Simulation summary

Pb3TaZr2O9 (P-3m1), on the lattice of Pb3TaTi2O9; GGA-PBEsol; density of states N(E) averaged over approximately EF ± 0.4 eV: 0.280 states/eV per atom
Sb9Se4S2 (P-1); r²SCAN; density of states N(E) averaged over approximately EF ± 0.4 eV: 0.302 states/eV per atom
NbS2 (P63/mmc), ε_[11-20] = -1%, uniaxial; OFR2; density of states N(E) averaged over approximately EF ± 0.4 eV: 0.588 states/eV per atom
CoPd4In3 (P2/m), under biaxial strain of +1.6% in the (001) plane, other dimensions fixed; GGA-PBEsol; density of states N(E) averaged over approximately EF ± 0.4 eV: 0.648 states/eV per atom; largest local magnetic moment (spin contribution): 1.301 μ_B; total energy per atom referenced to zero strain: 7.817 meV/atom; average in-plane stress (σxx + σyy)/2 (tensile > 0): 4.662 GPa
Sn5Zn2Se3Te4 (Imm2); vdW-DF2; density of states N(E) averaged over approximately EF ± 0.4 eV: 0.225 states/eV per atom
SnPtS2Te2 (Imm2), ε_[010] = +2%, uniaxial; r²SCAN; density of states N(E) averaged over approximately EF ± 0.4 eV: 0.192 states/eV per atom; total energy per atom referenced to zero strain: 1.611 meV/atom; longitudinal stress in uniaxial tension (+) or compression (−): 0.934 GPa
Ag4Co3IrTe8 (R-3m), -1% (0001) biaxial strain; r²SCAN; density of states N(E) averaged over approximately EF ± 0.4 eV: 0.312 states/eV per atom; total energy per atom referenced to zero strain: 1.885 meV/atom; average in-plane stress (σxx + σyy)/2 (tensile > 0): -1.140 GPa
TiNiAl6 (C2); HSEsol; density of states N(E) averaged over approximately EF ± 0.4 eV: 0.292 states/eV per atom
Ag2SiTe3 (Cm); WC; density of states N(E) averaged over approximately EF ± 0.4 eV: 0.386 states/eV per atom
Y9Al3SO2 (P-3m1), ε_[0001] = -0.75%, uniaxial; r²SCAN; density of states N(E) averaged over approximately EF ± 0.4 eV: 0.607 states/eV per atom; total energy per atom referenced to zero strain: 0.419 meV/atom; longitudinal stress in uniaxial tension (+) or compression (−): -0.801 GPa
CrPt2Al (P4/mmm), lattice fixed to that of CrPt2Ga; r2SCAN+SOC; density of states N(E) averaged over approximately EF ± 0.4 eV: 0.325 states/eV per atom; largest local magnetic moment (spin contribution): 3.582 μ_B; largest absolute orbital contribution to an atom's magnetic moment: 0.044 μ_B
ZrRuSi (Pnma), ε_[001] = -1.2%, uniaxial; r²SCAN; density of states N(E) averaged over approximately EF ± 0.4 eV: 0.425 states/eV per atom; total energy per atom referenced to zero strain: 0.882 meV/atom; longitudinal stress in uniaxial tension (+) or compression (−): -1.498 GPa
PbMgSSe (R-3m), 12% unlike-species pairs, R3m ordering; GGA-PBEsol; density of states N(E) averaged over approximately EF ± 0.4 eV: 0.049 states/eV per atom; E − E(R-3m ordering): 3.496 meV/atom
Al2BN2As (P3m1); HSE; density of states N(E) averaged over approximately EF ± 0.4 eV: 0.079 states/eV per atom
Ta3As2 (P4/m), on the lattice of V3As2; GGA-PBEsol; density of states N(E) averaged over approximately EF ± 0.4 eV: 0.409 states/eV per atom
spinel ZnTi2O4; BEEF-vdW (remark: doubtful: the cells may be in different spin or electronic states, so their differences needn't come from the stated change); density of states N(E) averaged over approximately EF ± 0.4 eV: 0.637 states/eV per atom
V9Nb2 (C2/m); DFT-LDA; density of states N(E) averaged over approximately EF ± 0.4 eV: 1.616 states/eV per atom
TaMn2In (P4/mmm), FM spin arrangement; DFT-LDA; density of states N(E) averaged over approximately EF ± 0.4 eV: 0.973 states/eV per atom; degree of spin polarisation around EF: -44.38 %; largest local magnetic moment (spin contribution): 1.161 μ_B
Ba2CuNi3P8 (P-4m2), ε_[110] = -2.4%, uniaxial; AM05; density of states N(E) averaged over approximately EF ± 0.4 eV: 0.322 states/eV per atom
MoPt3S8 (C2/m); GFN1-xTB (tight binding); density of states N(E) averaged over approximately EF ± 0.4 eV: 0.325 states/eV per atom
PdCo2PtGe2 (Amm2); vdW-DF2; density of states N(E) averaged over approximately EF ± 0.4 eV: 0.694 states/eV per atom; largest local magnetic moment (spin contribution): 1.131 μ_B
TiPtS4 (I41md); HSE; density of states N(E) averaged over approximately EF ± 0.4 eV: 0.149 states/eV per atom
Cd3Ag2Zn2P4 (P-3m1); r²SCAN; density of states N(E) averaged over approximately EF ± 0.4 eV: 0.214 states/eV per atom
TaRe3S4Te4 (Pm); optPBE-vdW; density of states N(E) averaged over approximately EF ± 0.4 eV: 0.233 states/eV per atom
SrPdFeAs2 (F222); r²SCAN; density of states N(E) averaged over approximately EF ± 0.4 eV: 0.502 states/eV per atom; largest local magnetic moment (spin contribution): 2.904 μ_B
FeCu2 (Fmmm); r²SCAN (remark: not the ground state); density of states N(E) averaged over approximately EF ± 0.4 eV: 0.774 states/eV per atom; largest local magnetic moment (spin contribution): 2.727 μ_B
Nb2RuCu3 (P63/mmc); GGA-PBEsol; density of states N(E) averaged over approximately EF ± 0.4 eV: 0.934 states/eV per atom; Hill-averaged shear modulus GH: 65.12 GPa; VRH Young's modulus: 176.9 GPa; elastic constant C11: 301.9 GPa; elastic constant C12: 209.3 GPa; elastic constant C13: 131.7 GPa
V4ZrS10 (P-3m1), -1% (0001) biaxial strain; r2SCAN+rVV10; density of states N(E) averaged over approximately EF ± 0.4 eV: 0.459 states/eV per atom; degree of spin polarisation around EF: 81.80 %; largest local magnetic moment (spin contribution): 1.203 μ_B; total energy per atom referenced to zero strain: 2.282 meV/atom; average in-plane stress (σxx + σyy)/2 (tensile > 0): -1.847 GPa
ordered Ge2.5Si1.5C3 (Cm); DFT-LDA; density of states N(E) averaged over approximately EF ± 0.4 eV: 0.101 states/eV per atom
NbW3S4Se4 (Imm2), +1% uniaxial strain along [001]; r2SCAN+D3(BJ); density of states N(E) averaged over approximately EF ± 0.4 eV: 0.285 states/eV per atom; total energy per atom referenced to zero strain: 1.260 meV/atom; longitudinal stress in uniaxial tension (+) or compression (−): 1.957 GPa
NbO2 (P63/mmc); r2SCAN-L; density of states N(E) averaged over approximately EF ± 0.4 eV: 0.680 states/eV per atom
Fe2Pt5Zn (I4/mmm), spins alternating (100) planes; HSE; density of states N(E) averaged over approximately EF ± 0.4 eV: 0.340 states/eV per atom; largest local magnetic moment (spin contribution): 3.700 μ_B